Calculated properties

HSE06+D3(BJ) predicts that TaS₂ (tantalum sulfide) in Cm, No. 8 has a DOS within ~0.4 eV of E_F of 0.518 states/eV per atom.
LDA predicts that the Hf-Ag compound HfAg₅ in P4/mmm, No. 123 has an atomic volume of 16.7 Å^3/atom.
r2SCAN predicts that the Mg-Li compound MgLi₅ in P-62m, No. 189 has a DOS within ~0.2 eV of E_F of 0.434 states/eV per atom.
r2SCAN predicts that the Y-Pt-Ag compound Y₂PtAg in P4/mmm, No. 123 has a DOS within ~0.2 eV of E_F of 0.634 states/eV per atom, a Fermi velocity averaged over the Fermi surface of 6.128 10⁵ m/s, a Drude ħω_p (rms average over x, y and z) of 5.844 eV, a basal-plane Drude plasma energy ħω_p of 5.902 eV, an intraband plasma frequency ω_p (E ∥ c) of 5.728 eV and a ρ_0λ averaged over transport directions of 9.695 10⁻¹⁶ Ω m².
LDA predicts that MgCd2Zn3O6 in P3m1 (remark: doubtful: the gap is so narrow that the bands may be crossed or inverted) has a calculated lowest direct bandgap of 0.054 eV.
PBEsol predicts that In₂Ga₂As₃Sb in P3m1, No. 156 ((0001) plane strained biaxially by +0.5%) has a wavenumber of the lowest-lying optical phonon at the Brillouin zone centre (negative if imaginary) of 27.92 cm^-1.
PBEsol predicts that CaRu₂GeAs in I4mm, No. 107 has a DOS within ~0.2 eV of E_F of 0.551 states/eV per atom, a modulus of rigidity (Hill average) of 61.59 GPa, a Hill Young's modulus E_H of 157.8 GPa, an elastic stiffness coefficient c11 of 219.0 GPa, an elastic stiffness coefficient c12 of 88.50 GPa and an elastic stiffness coefficient c13 of 78.22 GPa.
HSE06 predicts that the Sr-La-Zn-In compound SrLaZn₃In in P3m1, No. 156 has a bulk modulus of 41 GPa.
WC predicts that LaPt2Zn3 in P6/mmm (on the lattice of SrPt2Zn3) has a calculated E_g of 0.00 eV.
r2SCAN gives Mn2AuC in C2/m a lattice constant a of 5.062 angstrom, a b of 2.928 angstrom, a c-axis lattice parameter of 6.800 angstrom, a mass per unit volume of 10.86 g/cm3, a mean nearest-neighbour (NN) spacing of 2.196 angstrom and an average distance between Mn and its 3 nearest neighbours of 2.001 angstrom.
PBEsol gives K₅H₄F in R-3m, No. 166 (+2.4% shear, axes [0001] and [11-20]) a ΔE vs. the undeformed cell of 0.510 meV atom⁻¹ and a shearing stress (τ) of 0.322 GPa.
optB88-vdW gives K2InF5 in P4/mmm a CBM effective mass of 0.66 m_e.
PBEsol+U+SOC gives NiSiO₃ in R-3, No. 148 (-2.25% uniaxial deformation along [0001]) a net spin moment of 0.40 μB per atom.
PBEsol gives HfTaNi₄Si₄ (hafnium tantalum nickel silicide) in Cmmm, No. 65 (at 15 GPa) an atomic volume of 12.1 Å^3/atom.
r2SCAN predicts that CsMgRhCl₆ (cesium magnesium rhodium chloride) in P312, No. 149 (remark: doubtful) has a CBM effective mass of 5.03 m_e.
r2SCAN gives Mg₂Pt₄Ag₂B (magnesium platinum silver boride) in I4/mmm, No. 139 an E_form of -0.52 eV/atom.
AK13 gives Ba₂YSbO₆ in Fm-3m, No. 225 (fixed Ba₂ScSbO₆ cell) a calculated lowest direct bandgap of 5.462 eV.
BEEF-vdW predicts that the Pd-Cu-Au compound Pd₈CuAu in Cmmm, No. 65 has a calculated E_g of 0.00 eV.
r2SCAN gives the Sr-Cu-In compound Sr₂Cu₂In in Immm, No. 71 an atomic volume of 25.5 Å^3/atom.
TASK predicts that YScCu₂O₂Se₂ in P4mm, No. 99 (remark: doubtful) has a hole effective mass (harmonic mean over directions) of 0.775 m_e.
r2SCAN gives BaCuBSe3 in C2/m an atomic volume of 25.1 Å^3/atom.
HISS+SOC gives ZrS₂ (zirconium sulfide) in Pca2₁, No. 29 a calculated lowest direct bandgap of 2.409 eV.
HSE06 gives Ba3Sr2CaSi2Cl4 in C2 an atomic volume of 33.7 Å^3/atom.
PBEsol predicts that Ba2SrIn2AsP3 in Cm has an E_form of -0.83 eV/atom.